DFT results

With DFT-r2SCAN, we obtain for Ba₂Ir₃O₈ (space group C2/m) (+1.2% isotropic strain within the (001) plane) a length of lattice vector a of 12.07 angstrom, a lattice parameter b of 6.549 angstrom, a lattice constant c of 5.420 angstrom, a density of 8.132 g/cm^3, a mean nearest-neighbour distance of 2.099 angstrom and a d_min(Ir–first shell) of 1.997 angstrom.
Calculations on AlC₂InV₄ (space group P6̄m2) with optB88-vdW yield an E_f of -0.46 eV/atom.
Calculations on Co₄NbTi (space group P4₁22) with PET-OMat-S (machine-learned potential) yield an E_f of -0.23 eV/atom.
Calculations on CHf₄N (space group I4₁md) with DFT-r2SCAN yield a length of lattice vector a of 7.587 angstrom, a lattice constant c of 6.595 angstrom, a density of 12.95 g/cm^3 and a mean nearest-neighbour distance of 2.243 angstrom.
With optB88-vdW, we obtain for CrPbPt₆ (space group P4/mmm) a DOS within ~0.2 eV of EF of 1.091 states/eV per atom, a spin polarisation in the vicinity of the Fermi level of 53.95 % and a maximum local spin moment of 2.710 μ_B.
In experiments on GaSb (zincblende, F-43m), the band gap is 0.73 eV (300 K). Calculations on GaSb (space group Cmcm) with rev-vdW-DF2 yield a calculated energy band gap of 0.00 eV.
With SCAN, we obtain for Bi₂O₆PbSr (space group R3) (at the lattice parameters of SrBi₂TiO₆) (remark: doubtful) a conduction-band effective mass of 3.38 m_e.
In the lab, NbC0.5 (alloy, orthorhombic) shows a band gap of 0 eV (a metal, no gap). With DFT-r2SCAN, we obtain for alpha-CNb₂ (space group Pnma) a calculated energy band gap of 0.00 eV.
With DFT-PBEsol, we obtain for RePd6Au2 (space group C2/m) (+0.5% biaxial strain in the (010) plane) a DOS within ~0.2 eV of EF of 1.149 states/eV per atom, a total energy per atom referenced to zero strain of 0.508 meV atom⁻¹ and an average in-plane stress (tensile positive) of 0.992 GPa.
Calculations on Br₆CsTa (space group C2/m) with vdW-DF-C09 (remark: doubtful: it relaxed to a cell whose proportions differ from the given one's by over 8%) yield a volume per atom of 33.1 A^3/atom.
Calculations on AlCu₂GaSe₄ (space group I4̄) with r²SCAN0 yield a calculated minimum vertical band gap of 2.685 eV and a median ħω of optical transitions of 7.113 eV.
With DFT (LDA), we obtain for Ge4SSe3 (space group Pm) (-2% uniaxial strain along [010]) (remark: doubtful: it relaxed to a cell whose proportions differ from the given one's by over 8%) a directionally averaged hole effective mass (harmonic mean) of 0.352 m_e, a total energy per atom referenced to zero strain of 1.806 meV atom⁻¹ and a longitudinal stress in uniaxial tension (+) or compression (−) of -1.343 GPa.
Calculations on AlBN₂ (space group P3m1) ((0001) in-plane biaxial strain of +1.5%, no out-of-plane cell relaxation) with DFT-PBEsol (remark: without LO-TO splitting) yield a top zone-centre optical mode of 1006 1/cm.
Calculations on Ag2SnWO6 (space group R3) with DFT-PBEsol yield an E_f of -1.32 eV/atom.
With PBEsol+SOC, we obtain for double perovskite Cs2NaScCl6 (space group Fm-3m) a calculated minimum vertical band gap of 3.941 eV.
Calculations on GeLaRuSi (space group P2₁/m) with MACE-MPA-0 (machine-learned potential) (remark: without LO-TO splitting) yield a top zone-centre optical mode of 397 1/cm.